{"formula": "Hg3Te2Se", "sg": "#6", "xc": "Stillinger-Weber (force field)", "energy of mixing from HgSe and HgTe in the R3m structure [meV/atom]": 7.512}